Simulation summary

compound	space group	functional	ωp,intra [eV]
orthorhombic ordered Ag4Br0.5Cl0.5	No. 38	r²SCAN, from the optical spectrum	4.22
RhTe	R-3m	r²SCAN, from the optical spectrum	4.64
tetragonal KCu2Se2	No. 139	r²SCAN+rVV10, from the optical spectrum	2.68
hexagonal BaNbO3	No. 194	r²SCAN, from the optical spectrum	2.13